Calculated properties

(0001)-oriented β-Si₃N₄ with 6.0 NH₂ and 6.0 NH surface species per nm², band of the symmetric C-H stretch of CH3 bonded to C (2 modes per cell) at the reacting site before the step N-Hf(NH2)(NEtMe)2* + NH3 → N-Hf(NH2)2(NEtMe)* + HNEtMe (earlier: Hf(NEtMe)4 binds at N-H and loses NEtMe as HNEtMe, then NH3 replaces the grafted group's NEtMe with NH2, releasing HNEtMe), 1.5 nm² supercell by PBEsol (remark: not checked against measurements) → infrared intensity per cell for polarization perpendicular to the surface 1.8 km/mol
reaction Al(EtCp)I* → Al(EtCp)* + I* on Al-terminated Ni2Al3(10-11) by harmonic transition-state theory on rev-vdW-DF2 (remark: this method missed its lab check on barriers) → log10 of the forward rate constant in s⁻¹ at 200 °C 11.5, log10 of the forward rate constant in s⁻¹ at 300 °C 11.6, log10 of the forward rate constant in s⁻¹ at 400 °C 11.7, log10 of the reverse rate coefficient in s⁻¹ per surface site at 300 °C, for unit coverages of the reacting species 8.5
hydroxylated anatase TiO₂(001) surface (4.7 terminal OH/nm²), surface O atom (bonded to Ti, and to Ta of the adsorbate; accepting an H bond from O; 0.3 Å above the adsorbate-free surface's top heavy atom) beside reacted Ta(NMe2)5 (turned into C10H31N5Ta (with H from the slab, on O)), surface coverage 0.78 nm⁻² by r2SCAN ΔSCF on r2SCAN+rVV10 geometries (remark: its lab check passed, but had no case like this; the real surface's full reconstruction is left out; other products may be lower) → O 1s BE (vs. E_vac of the adsorbate-free surface, one-point calibration to experiment) 535.29 eV, O 1s core-level shift with respect to the substrate line -0.36 eV, initial-state contribution to the O 1s core-level shift relative to the substrate peak -0.51 eV, relaxation contribution to the O 1s chemical shift with respect to the substrate peak 0.15 eV
amorphous In-Ga-Zn-O (In:Ga:Zn = 10:1:1), O atom (neighbours In at 2.15 Å (which has 5 O), In at 2.23 Å (5 O), In at 2.29 Å (6 O), In at 2.33 Å (5 O)), quenched, defect-free, sample ID 6, 1 eV broadening applied, energy calibrant: measured ZnO peak by r2SCAN with half a core hole (remark: not checked against measurements; a learned potential made the glass) → X-ray absorption cross-section σ at O K-edge peak 1 of 2 1.27 Mb, σ_abs at O K-edge peak 2 of 2 1.09 Mb
silicon nitride wet-etch step in which aqueous HF with HCl breaks the Si-N bond of the model cluster Si(NH₂)(OH)₂-N(SiH₃)₂, 3 additional explicit water molecules, 1 M preassociated etchant, associative pathway by PBE0-D3(BJ)/SMD//B3LYP-D4 (remark: this method missed its lab check; probably overstates the barrier, as another protonated group would leave first; ωB97M-V's Si-N barriers are far below those from measured etch rates) → Gibbs free energy barrier at 25 °C (largest rise from the reactants or any preceding minimum) 26.4 kJ/mol, decadic logarithm of the Eyring–Polanyi rate per bond in s⁻¹ at 25 °C with the pre-formed etchant complex at 1 mol dm⁻³ 8.2
clean Ge(100)-p(2×2) with buckled dimers, C atom (bonded to H, 2 C and Zr; one of 5 alike) of intact adsorbed ZrCp(NMe2)3, surface coverage 0.78 nm⁻² by HSE06 ΔSCF on r2SCAN+rVV10 geometries (remark: its lab check passed, but had no case like this; less sure, as electrons probably drifted into a level that the hole pulls down) → C 1s BE (vs. E_vac of the adsorbate-free surface, one-point calibration to experiment) 290.97 eV
4H-silicon carbide, germanium replacing silicon complexed with the carbon vacancy, h site of Si, k site of C, net magnetization 0 μB in the 0 charge state and 1 μB in the -1 charge state, -1 charge state in a metastable structure by HSE06 (remark: such barriers missed their lab check, and real ones can be far lower) → classical electron trapping barrier from configuration-coordinate potential energy curves, defect charge 0 before capture 0.00 eV, electron capture barrier from Marcus theory (initial charge state 0) 0.00 eV, ΔE_b for h⁺ capture (Marcus), initial charge state -1 2.17 eV
ZnEt2 adsorbed on bare tetragonal SrTiO3(001), SrO-ended, non-dissociative adsorption, θ = 0.83 nm⁻² by HSE06-D3//r2SCAN+rVV10 (remark: not checked against measurements; the real surface's reconstruction is left out) → E_ads (negative for stable adsorption) -1.77 eV
monoclinic HfO2 (P21/c), N on O's site next to Y on Hf's site, charge +3, spin 1/2, on the O site with 3 Hf at a mean 2.08 Å, about C1 symmetry, nucleus: O with 1 N at 1.34 Å, 2 Hf at 2.20 to 2.49 Å and 1 Y at 2.30 Å, 1.34 Å from the atom with the most spin by DD-PBE0 on HSE06 geometries → isotropic ¹⁷O HFCC -16.9 MHz, anisotropic ¹⁷O hyperfine coupling constant b (A∥ = a + 2b) -30.0 MHz, nuclear quadrupole coupling constant of ¹⁷O -11.7 MHz, spin-up minus spin-down electron count in the atom's Voronoi cell 0.160 electrons
monoclinic ZrO2 (P21/c), Se on O's site, on the O site with 4 Zr neighbours at a mean 2.21 Å, net spin 0 μB at charge +6 and 1 μB at charge +5, in a metastable form at charge +6 by DD-r2SCAN (remark: it has rearranged away from the named sites; one charge is never the lowest (negative U); an unsure charge correction; the host also self-traps holes; such values missed their lab check) → E_opt (vertical), hole photoionization to the valence band from charge +6 4.36 eV
single Au adatom on bare CoSi2(111), ending in a Si-Co-Si trilayer by rev-vdW-DF2 (remark: the same calculation in r2SCAN+rVV10 missed its lab check on barriers) → hopping diffusion barrier E_hop along the lowest-barrier direction 0.426 eV
Pt on Si's site near the interface of pseudomorphic Si0.75Ge0.25 on Si(001), 1.9 Å into the Si from interface 1, at a site bonded to 4 Si by HSE06 (remark: one site in one model) → thermodynamic charge-state transition energy (0/-1) from the top of the silicon valence band 0.89 eV, (0/-1) charge transition level below the CBM of Si 0.23 eV
formation of adsorbed 1,3-cyclohexadiene and H* from cyclo[CH₂CH₂CH₂CHCHCH]* on Ir(100), chd: 1,3-cyclohexadiene by RPBE//rev-vdW-DF2 (remark: not checked against measurements) → reaction energy relative to isolated adsorbed species, without coadsorbate interactions -0.42 eV
AlN(101̄0) with coadsorbed OH and H, one on each first-layer Al and N atom, respectively, surface O atom (bonded to 2 H and Al; donating an H bond to Cl, donating an H bond to O; level with the adsorbate-free surface's top heavy atom) beside intact adsorbed BCl3, surface coverage 1.08 nm⁻² by HSE06 ΔSCF on r2SCAN+rVV10 geometries (remark: its lab check passed, but had no case like this; the surface is metastable, as it has a lower form; a bond of the surface opens) → O 1s BE (vs. E_vac of the adsorbate-free surface, one-point calibration to experiment) 538.69 eV
Si diffusion along the coincidence interface of Cu(111) with Si-terminated 3C-SiC(111), 13:9 coincidence cell, rotation angle 13.9°, SiC strained by -1.4% and -1.4% by PBEsol (remark: the same calculation in r2SCAN missed its lab check; an idealized interface) → relative stability of substitutional Si (energy above the lowest-energy Si state there) 0.00 eV, relative energy of the substitutional Si–vacancy pair on Cu sites, referenced to the most stable Si state there 1.10 eV, E(Si interstitial or interstitialcy) − E(most stable Si state there) 2.15 eV
adsorbate-free NiAl(110), ordered monolayer of the phosphonic acid C12H24F3O3P (R-PO(OH)2 → RPO3H* + ½ H2, R = 12,12,12-trifluorododecyl), molecular coverage 4.33 nm⁻², 1 per periodic cell by BEEF-vdW on rev-vdW-DF2 geometries (remark: this kind of calculation missed its lab check; such changes were mostly too negative) → work function difference (coated minus uncoated) -0.12 eV